With PBEsol, we obtain for Mo2 N5 V3 [R$\bar{3}$m] a DOS near E$_{F}$ (about ±0.2 eV) of 0.723 states/eV per atom.

With LAK, we obtain for Ag1 Al1 Co1 Ti1 [P4mm] a DOS near E$_{F}$ (about ±0.2 eV) of 0.628 states/eV per atom, a ⟨v$_{F}$⟩ of 3.528 10⁵ m/s, a degree of spin polarisation around E$_{F}$ of 44.11 % and a maximum local spin moment of 1.315 μ_B.

With vdW-DF-cx, we obtain for Ge3 Ni3 Pt1 Si1 [Pm] (with the lattice vectors of CoNi$_{3}$SiGe$_{3}$) a DOS near E$_{F}$ (about ±0.2 eV) of 0.313 states/eV per atom.

With rSCAN, we obtain for C2 Ge2 Si3 Sn1 [Pmm2] ((001) biaxial strain, ε = +2.4%) a DOS near E$_{F}$ (about ±0.2 eV) of 0.189 states/eV per atom.

With LDA, we obtain for Ga6 Nb1 V1 [C2/m] (sheared by +6.75% between the [100] and [010] axes) a DOS near E$_{F}$ (about ±0.2 eV) of 0.227 states/eV per atom, a total energy per atom referenced to zero strain of 19.73 meV per atom and a shear stress τ of 6.442 GPa.

Calculations on S2 Se2 Ti1 W1 [P3m1] (at p = 6 GPa) with vdW-DF-cx yield a DOS near E$_{F}$ (about ±0.2 eV) of 0.312 states/eV per atom.

With rev-vdW-DF2, we obtain for S1 Se3 Ti2 [P3m1] (remark: doubtful) a DOS near E$_{F}$ (about ±0.2 eV) of 0.254 states/eV per atom.

Calculations on Ge2 Ni6 Si1 [P$\bar{6}$] with PBEsol yield a DOS near E$_{F}$ (about ±0.2 eV) of 0.410 states/eV per atom.

Calculations on N2 Nb1 Zr1 [P4/mmm] (+2% uniaxial strain parallel to [001]) with PBEsol yield a DOS near E$_{F}$ (about ±0.2 eV) of 0.432 states/eV per atom, a total energy per atom referenced to zero strain of 7.183 meV per atom and a stress along the uniaxial loading direction (positive for tension) of 10.87 GPa.

With PBE, we obtain for N2 Ti1 Zr1 [P4/mmm] (at p = 1.5 GPa) a DOS near E$_{F}$ (about ±0.2 eV) of 0.429 states/eV per atom and a ⟨v$_{F}$⟩ of 7.085 10⁵ m/s.

With WC, we obtain for VC [P63/mmc] a DOS near E$_{F}$ (about ±0.2 eV) of 0.688 states/eV per atom and a ⟨v$_{F}$⟩ of 3.680 10⁵ m/s.

With PBEsol, we obtain for HfTi2NbN4 [P4mm] (+1.5% biaxial strain in the (100) plane) a DOS near E$_{F}$ (about ±0.2 eV) of 0.406 states/eV per atom, a total energy per atom referenced to zero strain of 7.845 meV per atom and a mean in-plane stress σ$_{∥}$ (positive = tensile) of 8.266 GPa.

With vdW-DF-C09, we obtain for Hf1 N4 W3 [Cmmm] a DOS near E$_{F}$ (about ±0.2 eV) of 0.459 states/eV per atom.

Calculations on SrAg2Hg [Cmcm] (+3.6% uniaxial strain along [001], other dimensions held) with r²SCAN+SOC yield a DOS near E$_{F}$ (about ±0.2 eV) of 0.410 states/eV per atom.

With WC, we obtain for CaGa2H2 [P-3m1] a DOS near E$_{F}$ (about ±0.2 eV) of 0.056 states/eV per atom.

With optB88-vdW, we obtain for C5 Hf2 Nb1 Ta2 [R$\bar{3}$m] (biaxially strained by +2% in the (0001) plane, cell otherwise fixed) a DOS near E$_{F}$ (about ±0.2 eV) of 0.269 states/eV per atom.

Calculations on Co1 Pd1 Pt1 [P3m1] with PW91 yield a DOS near E$_{F}$ (about ±0.2 eV) of 1.038 states/eV per atom, a ⟨v$_{F}$⟩ of 3.838 10⁵ m/s, a degree of spin polarisation around E$_{F}$ of -66.55 % and a maximum local spin moment of 1.987 μ_B.

With PBE, we obtain for double hexagonal close-packed Fe (remark: doubtful) a DOS near E$_{F}$ (about ±0.2 eV) of 1.648 states/eV per atom and a ⟨v$_{F}$⟩ of 2.652 10⁵ m/s.

Calculations on Si2GeSn [P3m1] (-3% biaxial strain in the (0001) plane) with LDA yield a DOS near E$_{F}$ (about ±0.2 eV) of 0.226 states/eV per atom, a total energy per atom referenced to zero strain of 17.64 meV per atom and a mean in-plane stress σ$_{∥}$ (positive = tensile) of -4.176 GPa.

Calculations on C1 Hf2 N2 Ti1 [Imm2] ((001) biaxial strain, ε = +0.75%) with r²SCAN yield a DOS near E$_{F}$ (about ±0.2 eV) of 0.310 states/eV per atom, a total energy per atom referenced to zero strain of 2.166 meV per atom and a mean in-plane stress σ$_{∥}$ (positive = tensile) of 4.363 GPa.

Calculations on hcp Nb with r²SCAN yield a DOS near E$_{F}$ (about ±0.2 eV) of 1.313 states/eV per atom and a ⟨v$_{F}$⟩ of 4.984 10⁵ m/s.

With PBEsol, we obtain for O4 Si1 Zr1 [P4/mmm] (remark: doubtful) a DOS near E$_{F}$ (about ±0.2 eV) of 0.039 states/eV per atom.

Calculations on Ge2 Sb1 Sc1 Te2 [P4mm] ((001) biaxial strain, ε = -0.5%) with PBE (remark: doubtful) yield a DOS near E$_{F}$ (about ±0.2 eV) of 0.470 states/eV per atom.

With rev-vdW-DF2, we obtain for Mo1 W1 [Pmm2] (-1.2% uniaxial strain parallel to [010]) a DOS near E$_{F}$ (about ±0.2 eV) of 0.543 states/eV per atom.

With LDA, we obtain for In4NPAs2 [R3m] (-4.5% uniaxial strain along [0001], other dimensions held) a DOS near E$_{F}$ (about ±0.2 eV) of 0.079 states/eV per atom, a total energy per atom referenced to zero strain of 21.22 meV per atom and a stress along the uniaxial loading direction (positive for tension) of -6.540 GPa.

Calculations on As1 In2 Sb1 [C222] (-1.5% uniaxial strain parallel to [100]) with LAK yield a DOS near E$_{F}$ (about ±0.2 eV) of 0.391 states/eV per atom.

Calculations on Co1 Cu3 [P4/mmm] with r²SCAN yield a DOS near E$_{F}$ (about ±0.2 eV) of 0.476 states/eV per atom, a ⟨v$_{F}$⟩ of 4.781 10⁵ m/s, a degree of spin polarisation around E$_{F}$ of -44.20 % and a maximum local spin moment of 1.871 μ_B.

Calculations on Si1 Ti1 [Cmmm] (-2.4% uniaxial strain parallel to [001]) with PBE yield a DOS near E$_{F}$ (about ±0.2 eV) of 0.617 states/eV per atom and a stress along the uniaxial loading direction (positive for tension) of -4.278 GPa.

With PBEsol, we obtain for GaTaSe4 [Cmmm] a DOS near E$_{F}$ (about ±0.2 eV) of 0.196 states/eV per atom.

Calculations on Ba2 Nb1 O6 Ti1 [P4/mmm] with AM05 yield a DOS near E$_{F}$ (about ±0.2 eV) of 0.203 states/eV per atom.

With MS2, we obtain for Al1 La2 O6 Ru1 [I4/m] a DOS near E$_{F}$ (about ±0.2 eV) of 0.343 states/eV per atom, a degree of spin polarisation around E$_{F}$ of -96.78 % and a maximum local spin moment of 0.741 μ_B.

Calculations on Ge1 Ni2 Pd2 Si3 [Pm] with LDA yield a DOS near E$_{F}$ (about ±0.2 eV) of 0.342 states/eV per atom.